Computed values

crystal & case & functional & remark & E$_{removal}$ (easiest site found, any ligands from the surface) [eV] \\
\hline
initially bare amorphous InGaZnO4, after adsorbing 7.7 HCl per nm² & removal of one surface atom as H2O(g), 1.16 nm² cell & r2SCAN+rVV10 & not checked against measurements; a rebuilt layer, which a real surface needn't reach; an upper bound; one patch of a glass that a learned potential made & 1.96 \\